First-principles data

compound, system, theory, result
cubic boron arsenide, Ta_{B}, DFT (r2SCAN), "distance from the Ta atom to its nearest neighbour, B (charge +2) 2.18 Å; displacement of the Ta atom from the lattice site (charge +2) 1.95 Å; distance from the Ta atom to its nearest neighbour, B (charge +1) 2.16 Å; displacement of the Ta atom from the lattice site (charge +1) 1.98 Å; distance from the Ta atom to its nearest neighbour, B (charge 0) 2.13 Å; displacement of the Ta atom from the lattice site (charge 0) 2.01 Å"
zinc-blende boron phosphide, Ta_{i}, hybrid DFT (HSE06), "distance from the Ta atom to its nearest neighbour, B (charge +2) 2.06 Å; distance from the Ta atom to its nearest neighbour, B (charge +1) 2.08 Å; distance from the Ta atom to its nearest neighbour, B (charge 0) 2.07 Å; distance from the Ta atom to its nearest neighbour, B (charge -1) 2.10 Å"